First-principles data

Calculations on GeSi2N4 (space group P21/m) (+3% biaxial strain in the (001) plane) with GFN1-xTB (tight binding) yield an orientationally averaged effective hole mass (harmonic average) of 2.122 m0, a strain energy of 19.38 meV atom⁻¹ and a mean in-plane normal stress in the tension-positive convention of 8.511 GPa.
Calculations on AlGa2As3 (space group I-4m2) with DFT-PBEsol yield an orientationally averaged effective hole mass (harmonic average) of 0.169 m0, a Hill-averaged shear modulus G_H of 41.60 GPa, a Hill-averaged Young's modulus of 104.3 GPa, a Poisson's ratio (Voigt–Reuss–Hill average) of 0.254 and an estimated Vickers hardness (empirical correlation) of 6.282 GPa.